formula, space group, system, functional, surface formation energy [J/m²]
C8O15S, P2_1, (0 1 1)-oriented surface, r²SCAN+rVV10, 0.12
SnBeAsP, Cc, (3 1 -1)-oriented surface, r²SCAN, 0.93
Na2SiTeO6, R3, (0001)-oriented surface, r²SCAN+rVV10, 0.54
BeCu2SiTe4, I-42m, (1 0 2)-oriented surface, r²SCAN, 0.40